Simulation summary

Rh substituting for Si in chalcopyrite ZnSiP2 (space group I-42d) (25% Rh) was studied in PBEsol+DMFT, where its largest paramagnetic-state d-shell local moment at long times equals 0.082 Bohr magnetons and its largest instantaneous d-shell moment m_inst equals 1.156 Bohr magnetons.

A neutral Cr-on-Ta antisite defect (site 1 of 2) in Ti₂CrTa₃C₆ (space group C2/m, monoclinic) (calculated in a cell of 24 atoms) was studied in PBEsol+DMFT, where its largest paramagnetic-state d-shell local moment at long times equals 1.588 Bohr magnetons and its largest instantaneous d-shell moment m_inst equals 2.365 Bohr magnetons.

A neutral Sb vacancy (8-fold site) in LaCoSb₂ (space group P4/nmm, tetragonal) (calculated in a cell of 32 atoms) was studied in PBEsol+DMFT, where its largest paramagnetic-state d-shell local moment at long times equals 0.692 Bohr magnetons and its largest instantaneous d-shell moment m_inst equals 1.494 Bohr magnetons.

Within PBEsol+DMFT, the (100) surface of WPd₃ (space group Pmmn, orthorhombic) (film 4.5 angstroms in thickness) is found to have a largest paramagnetic-state d-shell local moment at long times of 0.020 Bohr magnetons, a largest instantaneous d-shell moment m_inst of 0.802 Bohr magnetons and an effective mass enhancement of 1.027.

WVS₄ (space group Cm, monoclinic) was studied in PBEsol+DMFT, where its largest paramagnetic-state d-shell local moment at long times equals 0.287 Bohr magnetons, its largest instantaneous d-shell moment m_inst equals 1.798 Bohr magnetons and its effective mass enhancement equals 1.198.

Within PBEsol+DMFT, VPt₃ (space group Pm3̄m, cubic) is found to have a largest paramagnetic-state d-shell local moment at long times of 1.363 Bohr magnetons and a largest instantaneous d-shell moment m_inst of 2.221 Bohr magnetons.

Within PBEsol+DMFT, Mn at the Cr position in CrTaC₂ (space group R3̄m, rhombohedral) (25% Mn substitution) is found to have a largest paramagnetic-state d-shell local moment at long times of 1.611 Bohr magnetons and a largest instantaneous d-shell moment m_inst of 2.352 Bohr magnetons.

Na at the Fe position in linzhiite (iron disilicide) (25% Na substitution) was studied in PBEsol+DMFT, where its largest paramagnetic-state d-shell local moment at long times equals 0.698 Bohr magnetons and its largest instantaneous d-shell moment m_inst equals 1.661 Bohr magnetons.

Within PBEsol+DMFT, the (110) surface of Mg₂NbIr (space group F4̄3m, cubic) (film 4.5 angstroms in thickness) is found to have a largest paramagnetic-state d-shell local moment at long times of 0.329 Bohr magnetons, a largest instantaneous d-shell moment m_inst of 1.823 Bohr magnetons and an effective mass enhancement of 1.203.

Within PBEsol+DMFT, IrNi₆Cu (space group Fmmm, orthorhombic) is found to have a largest paramagnetic-state d-shell local moment at long times of 0.295 Bohr magnetons, a largest instantaneous d-shell moment m_inst of 1.046 Bohr magnetons and an effective mass enhancement of 1.835.

The (110) surface of IrRhCoAl₃ (space group P4mm, tetragonal) (film 4.2 angstroms in thickness) was studied in PBEsol+DMFT, where its largest paramagnetic-state d-shell local moment at long times equals 0.880 Bohr magnetons, its largest instantaneous d-shell moment m_inst equals 1.532 Bohr magnetons and its effective mass enhancement equals 2.346.

NaLi₂Lu₃Rh₃Sb₃ (space group Imm2, orthorhombic) was studied in PBEsol+DMFT, where its largest paramagnetic-state d-shell local moment at long times equals 0.000 Bohr magnetons and its largest instantaneous d-shell moment m_inst equals 1.132 Bohr magnetons.

Within PBEsol+DMFT, a neutral O vacancy (site 1 of 2) in LiRuO3 (space group C2/m) (30-atom cell) is found to have a largest paramagnetic-state d-shell local moment at long times of 0.658 Bohr magnetons and a largest instantaneous d-shell moment m_inst of 1.812 Bohr magnetons.

Within PBEsol+DMFT, Os at the Fe position in HfCrFeAl (space group F4̄3m, cubic) (1 of 8 replaced) is found to have a largest paramagnetic-state d-shell local moment at long times of 2.878 Bohr magnetons and a largest instantaneous d-shell moment m_inst of 3.226 Bohr magnetons.

Within PBEsol+DMFT, the (101̄0) surface of ScNi₂Sb (space group P6₃/mmc, hexagonal) (film 10.9 angstroms in thickness) is found to have a largest paramagnetic-state d-shell local moment at long times of 0.087 Bohr magnetons, a largest instantaneous d-shell moment m_inst of 0.976 Bohr magnetons and an effective mass enhancement of 1.254.

Within PBEsol+DMFT, Ti2RhCo5 (space group I4/mmm) is found to have a largest paramagnetic-state d-shell local moment at long times of 0.398 Bohr magnetons and a largest instantaneous d-shell moment m_inst of 1.603 Bohr magnetons.

Within PBEsol+DMFT, the (110) surface of VSnO₄ (space group I4₁md, tetragonal) (film 4.6 angstroms in thickness) is found to have a largest paramagnetic-state d-shell local moment at long times of 0.243 Bohr magnetons, a largest instantaneous d-shell moment m_inst of 1.518 Bohr magnetons and an effective mass enhancement of 1.287.

Within PBEsol+DMFT, HgCr2O4 (space group I41/amd) is found to have a largest paramagnetic-state d-shell local moment at long times of 2.933 Bohr magnetons and a largest instantaneous d-shell moment m_inst of 3.067 Bohr magnetons.

Within PBEsol+DMFT, Te at the Se position (site 2 of 7) in V₂Pt₂SSe₇ (space group Pm, monoclinic) (1 of 14 replaced) is found to have a largest paramagnetic-state d-shell local moment at long times of 1.100 Bohr magnetons and a largest instantaneous d-shell moment m_inst of 2.020 Bohr magnetons.

Within PBEsol+DMFT, a thin film exposing the (100) face of Mn₂ZrGe₂ (ca. 8 Å thick, in the ordered crystal's own setting, outermost Mn sites occupied by Ni) is found to have a largest paramagnetic-state d-shell local moment at long times of 2.083 Bohr magnetons and a largest instantaneous d-shell moment m_inst of 2.713 Bohr magnetons.

Cl at the P position in Ti₅SbP₂ (space group I4/mcm, tetragonal) (25% Cl substitution) was studied in PBEsol+DMFT, where its largest paramagnetic-state d-shell local moment at long times equals 0.130 Bohr magnetons and its largest instantaneous d-shell moment m_inst equals 1.673 Bohr magnetons.

Within PBEsol+DMFT, Mn at the Cr position (8-fold site) in Cr₅Ge₃C (space group P6₃/mcm, hexagonal) (1 of 20 replaced) is found to have a largest paramagnetic-state d-shell local moment at long times of 1.400 Bohr magnetons and a largest instantaneous d-shell moment m_inst of 2.331 Bohr magnetons.

Within PBEsol+DMFT, Hf substituting for W in WMn4Ru (space group F-43m) (1 in 4) is found to have a largest paramagnetic-state d-shell local moment at long times of 0.465 Bohr magnetons and a largest instantaneous d-shell moment m_inst of 2.064 Bohr magnetons.

Within PBEsol+DMFT, NbSn₂S₆ (space group P3̄1m, trigonal) is found to have a largest paramagnetic-state d-shell local moment at long times of 0.194 Bohr magnetons, a largest instantaneous d-shell moment m_inst of 1.659 Bohr magnetons and an effective mass enhancement of 1.126.